Calculated properties

Formula & Symmetry & System & Functional & Remark & Result \\
\hline
Cd2ZnTe3 & Cc & bismuth replacing cadmium & r²SCAN+rVV10, against HSE06's band edges & - & donor ionization energy 0.39 eV; deepest defect transition level, from the nearer of the VBM and CBM 0.39 eV \\
RbTbS2 & R-3m & - & HSE06 & 4f levels left out & calculated band-gap energy 3.2 eV \\
CdZn4Te4S & Imm2 & (010) face & r²SCAN+rVV10 & - & specific surface energy 0.4 J/m2 \\
Li3Cu2Zn4 & P-3m1 & - & r²SCAN+rVV10 & - & net spin moment 0.0 μB per atom \\
AgMg4Ti5O16 & P1 & - & r2SCAN & - & largest local moment 0.30 Bohr magnetons; saturation magnetic polarisation J_s 0.00 T; energy change from FM to the most stable non-FM ordering -17 meV per magnetic atom \\
Ti3C2As & P63/mmc & - & r2SCAN & - & surface formation energy of the most favourable termination of the easiest face at the C-rich extreme 0.88 J/m2; WF of the most easily formed facet in its most stable termination at the carbon-rich chemical potential limit 5.60 eV \\
Gd4C2I5 & C2/m & - & r²SCAN+rVV10 & - & mean atomic volume 29 Å^3/atom \\
CuMg2AlS4 & I-42m & - & HSE06 & - & calculated minimum direct band gap 3.47 eV; ρ_calc 2.68 g/cc; E_compound − E_competing phases 19 meV atom⁻¹ \\
rhombohedral BiAlO3 & - & - & HSE06 with spin-orbit coupling where it matters, at 300 K & - & n-type DOS effective mass m_d* at the HSE06 level 1.02 m₀ \\
ZnAlSbTe & R3m & - & r²SCAN+rVV10 & without spin-orbit coupling & calculated band-gap energy 0.0 eV \\
HgAu2GeSe3S & Cm & (010) face & r²SCAN+rVV10 & - & E_vac − E_CBM (semilocal DFT) 5.19 eV; semilocal ionization energy 5.65 eV \\
YMoN2 & Pnma & dilute Be solute & r2SCAN & - & enthalpy of solution of Be substituting for N 2.97 eV; solution energy of Be on the N site at saturation 4.11 eV; ΔV per Be-for-N substitution 6.9 Å3 \\
Ba24NiSn7O40 & I-4 & (110) surface & r2SCAN & - & specific surface energy 0.8 J/m2 \\
ZnGa2O4 spinel & - & (100) face & r²SCAN+U & may be polar & specific surface energy 1.9 J/m2 \\
Y3Co2Ga9 & Immm & (010) surface & r2SCAN & - & specific surface energy 1.3 J/m2 \\
Rb3KO2 & C2/m & oxygen vacancy & r²SCAN, against HSE06's band edges & - & oxygen vacancy donor level below the conduction band minimum 0.60 eV; deepest defect transition level, from the nearer of the VBM and CBM 0.60 eV \\
Bi16Sc15TaO48 & R3 & - & r2SCAN & - & mean atomic volume 14 Å^3/atom \\
Li3Cr2VO6 & C2/m & - & r²SCAN+U & the magnetic order is undecided & largest local moment 2.42 Bohr magnetons; saturation magnetic polarisation J_s 0.44 T \\
Heusler ScAu2In & - & - & r²SCAN+rVV10 & - & formation energy -0.7 eV/atom \\
Cd2GeO4 & Pnma & - & HSE06 with spin-orbit coupling where it matters, at 300 K & - & n-type DOS effective mass m_d* at the HSE06 level 0.31 m₀ \\
Ti2TaO6 & P-31m & - & r2SCAN & - & largest local moment 0.33 Bohr magnetons; saturation magnetic polarisation J_s 0.12 T; energy change from FM to the most stable non-FM ordering 2 meV per magnetic atom \\
Mn4Co4GeSi3 & Pm & - & r2SCAN & - & net spin moment 1.3 μB per atom \\
Zr3Cd3O & Fd-3m & (110) face & r2SCAN & - & specific surface energy 1.3 J/m2 \\
La10Pb3Sb3 & P-62m & - & r²SCAN+rVV10 & - & relative area of the {0001} form in the equilibrium morphology 6.3 % \\
Ga3AlN4 & Pm & (011) face & r2SCAN & - & specific surface energy 2.0 J/m2 \\
MgPtIn & Pnma & (102) face & r2SCAN & - & work function 3.9 eV \\
Na2AsS3 & C2/m & - & HSE06 & - & calculated band-gap energy 3.1 eV \\
Mg3CdS4 & I-42m & - & r²SCAN+rVV10 & - & ρ_calc 2.82 g/cc; E_compound − E_competing phases 43 meV atom⁻¹; cohesive energy 3.81 eV/atom \\
Zr4NiP & P4/nbm & - & r2SCAN & - & B_0 134 GPa \\
half-Heusler LuNiSb & - & - & r2SCAN & - & shear modulus μ 69 GPa; Young's modulus E 169 GPa \\
Cu8As & I4/mmm & - & r2SCAN & - & mean atomic volume 12 Å^3/atom \\
NbIr & Pmma & - & r2SCAN & - & net spin moment 0.0 μB per atom \\